| Crystal | Space group | Method | Formation energy [eV/atom] |
|---|---|---|---|
| Hf2RhCu3 | P4mm | MACE-MPA-0 (machine-learned potential) | -0.4 |